| formula | symmetry | system | functional | remark | average volume per atom [Å3/atom] |
|---|---|---|---|---|---|
| PdAu6Ga | I4/mmm, #139 | - | PBEsol | - | 16 |
| chalcopyrite MgSiN2 | I-42d | - | LAK | - | 11 |
| Mn2NiMoO6 | R3, #146 | - | PBEsol | doubtful | 10 |
| TiHfN2 | R-3m | at 4 GPa | PBEsol | - | 10 |